Simulation summary

According to HSE06 hybrid DFT, LaCu<sub>3</sub>S<sub>3</sub> (P-31m, no. 162) has a volume of 19.1 Å³ per atom.
According to Boltzmann equation in r2SCAN, with Pb's mass set to 87.6, rosiaite (lead metaantimonate) (temperature: 300, mass of: Pb, mass: 87.6) has a share of the lattice thermal conductivity that is tunnelling between modes at 300 K by the Boltzmann equation in r2SCAN, with one element's mass changed of 3.57 %, a share of the heat-carrying phonons' scattering that is by four-phonon collisions at 300 K by the Boltzmann equation in r2SCAN, with one element's mass changed of 12.6 %, a free path beyond which half of the heat is carried at 300 K by the Boltzmann equation in r2SCAN, with one element's mass changed of 25.9 nm, a lattice thermal conductivity along a at 300 K by the Boltzmann equation in r2SCAN, with one element's mass changed of 9.27 W/(m K), a lattice thermal conductivity along b at 300 K by the Boltzmann equation in r2SCAN, with one element's mass changed of 9.27 W/(m K) and a lattice thermal conductivity along c at 300 K by the Boltzmann equation in r2SCAN, with one element's mass changed of 3.69 W/(m K).
According to r2SCAN+rVV10, CsP<sub>3</sub>O<sub>8</sub> (P-3, no. 147) has a bulk modulus of 54 GPa.
At the r2SCAN meta-GGA level, HoNiC2 (Amm2) shows a ratio of the second-greatest to the greatest of the three principal plasma energies of 0.54, a share of sunlight that a flat surface absorbs of 57 %, a transmittance of daylight through a film 200 nm thick of 0.00 %, a plasmonic quality −ε1/ε2 at 555 nm of 0.00, a reflectance at 555 nm of 40 % and a contrast of the reflectance between polarisations at 555 nm of 26 points.
At the r2SCAN meta-GGA level, Al<sub>7</sub>BN<sub>8</sub> (Cm, no. 8) shows a computed band gap of 4.34 eV.
According to r2SCAN meta-GGA, SrLu2O4 (Pnma) (remark: without LO-TO splitting) has a highest zone-center phonon of 621 cm⁻¹.
At the r2SCAN meta-GGA level, Cd<sub>4</sub>ZnTe<sub>5</sub> (R3m, no. 160) shows a volume of 33.9 Å³ per atom.
According to rev-vdW-DF2, Mg<sub>2</sub>Al<sub>2</sub>Se<sub>3</sub>S<sub>2</sub> (P-3m1, no. 164) has a volume of 22.2 Å³ per atom.
At the r2SCAN meta-GGA level, BaRuO<sub>4</sub> (I4<sub>1</sub>/a, no. 88) shows a largest atomic moment of 0.80 μB, a magnetisation of 0.00 T and a lead of parallel spins over the best other order of -6 meV per magnetic atom.
At the strained cells' levels (r2SCAN, without spin-orbit coupling) level, Bi<sub>2</sub>PdO<sub>4</sub> (P4/ncc, no. 130) shows a holes' deformation potential of 2.6 eV.
According to r2SCAN meta-GGA, Mo<sub>2</sub>Si (Fddd, no. 70) has a formation energy of -0.33 eV per atom.
At the r2SCAN, for the best-conducting or the mean polarisation level, Sc<sub>5</sub>Re<sub>2</sub>C<sub>7</sub> (Cmmm, no. 65) (remark: above a zero of ε1 at 1.01 eV that is too damped to count) shows an energy of the lowest plasmon for the best-conducting or the mean polarisation of 20.55 eV.